Computed values

Formula & Symmetry & measured & Theory & Remark & Formation energy per atom [eV/atom] \\
\hline
PbGaLu & Imma & - & revPBE+D3(BJ) & doubtful: it includes the strain energy of another functional's geometry & -0.18 \\
HfTiIr2Si4 & Pm & - & PET-MAD-S 1.6 (machine-learned potential) & - & -0.52 \\
BiSbTe$_{3}$ & R3m & - & GGA-PBE & doubtful: it includes the strain energy of another functional's geometry & -0.16 \\
Cd$_{8}$PdV$_{3}$ & P4/mmm & - & optB88-vdW & not the ground state; doubtful: it includes the strain energy of another functional's geometry & 0.16 \\
strontium stannate (SrSnO$_{3}$) & P6$_{3}$/mmc & - & rSCAN & doubtful: it includes the strain energy of another functional's geometry & -2.20 \\
ordered MgZr$_{0.5}$Ti$_{0.5}$O$_{3}$ & P4/mmm & - & GGA-PBEsol & - & -2.59 \\
ordered In$_{0.25}$Al$_{0.75}$P$_{0.5}$As$_{0.5}$ & Pmm2 & - & MS2 & doubtful: it includes the strain energy of another functional's geometry & -0.55 \\
ScGaBN$_{3}$ & P3m1 & - & PET-MAD-S 1.6 (machine-learned potential) & - & -0.80 \\
HgPI & R3m & - & PBE+D3 & doubtful: it includes the strain energy of another functional's geometry & -0.04 \\
SrFCl & P4/nmm & - & GGA-PBE & - & -3.26 \\
HfNbN2 & Pmmn & - & MACE-MPA-0 (machine-learned potential) & - & -1.46 \\
hafnium oxide (HfO$_{2}$) & P4$_{2}$/nmc & HfO2 (phase not stated): formation enthalpy = -1113.7 kJ/mol & WC & - & -3.78 \\
AgAu & Pm & Ag0.5Au0.5 (alloy, Fm-3m): formation enthalpy = -0.95 kcal/mol, or -0.0412 eV/atom (solid solution) & MACE-MPA-0 (machine-learned potential) & - & -0.04 \\
GeTiO$_{4}$ & P$\bar{4}$m2 & - & GGA-PBEsol & - & -2.30 \\
Al$_{4}$N$_{3}$P & P$\bar{4}$3m & - & PET-OMAD-S (machine-learned potential) & - & -0.98 \\
MoHf$_{3}$N$_{2}$ & Imm2 & - & GGA-PBEsol & doubtful: it includes the strain energy of another functional's geometry & -1.14 \\